Calculations on Rb2SnCl4 (space group C2/m, monoclinic) with r2SCAN+rVV10 yield a formation enthalpy of -1.8 eV per atom.